{"formula": "SrV3O7", "sg": "Pnma", "case": "(110) facet, top layer O, then V", "xc": "r2SCAN+U", "perpendicular relaxation of the outermost oxygen atoms away from the slab's central plane [Å]": -0.07}
{"formula": "NiNb2O6", "sg": "Pbcn", "case": "(100) facet, top layer half a layer of Ni, then O", "xc": "r2SCAN+U", "perpendicular relaxation of the outermost nickel atoms away from the slab's central plane [Å]": -0.47}
{"formula": "BiNiTeO6", "sg": "P-31c", "case": "(10-10) facet, top layer Ni (out of NiTe), then 2 O, 2 O, Te (out of NiTe) and Bi2O4", "xc": "r2SCAN", "perpendicular relaxation of the outermost nickel atoms away from the slab's central plane [Å]": -0.39}
{"formula": "Ba3P6O6N8", "sg": "P-3", "case": "(11-21) facet, top layer N, then P", "xc": "r2SCAN", "perpendicular relaxation of the outermost nitrogen atoms away from the slab's central plane [Å]": 0.05}